{"formula": "monoclinic HfO2", "sg": "P21/c", "case": "Si on Hf's site next to W on Hf's site, charge -2, spin 1, about C1 symmetry, nucleus: W with 6 O at 2.02 to 2.24 Å, part of the defect and with the most spin", "xc": "r²SCAN on HSE06 geometries", "remark": "may be spin-contaminated", "net unpaired spin inside the atomic Voronoi polyhedron [electrons]": 2.210}
{"formula": "4H-SiC", "sg": "P63mc", "case": "B on Si's site next to Mg on Si's site, 4H polytype, charge 0, spin 3/2, on the quasi-cubic site of Si and the quasi-cubic site of Si, about C1 symmetry, nucleus: Si with 4 C at 1.85 to 1.88 Å, 5.08 Å from the atom with the most spin", "xc": "DD-PBE0 on HSE06 geometries", "remark": "the ground state is unsure", "net unpaired spin inside the atomic Voronoi polyhedron [electrons]": 0.003}